Computed values

Compound	Symmetry	Method	Calculated lowest direct band-gap energy E_dir [eV]
BaAg2Se2	I41/amd	GLLB-SC	3.363
HgNa4Sb2	R-3m	DD-r²SCANH	1.780